tetragonal IrMo2Rh (P4/mmm, No. 123) by RPA@r²SCAN → excess enthalpy over a mechanical mixture of P4/mmm MoIr and P4/mmm MoRh -10.56 meV/atom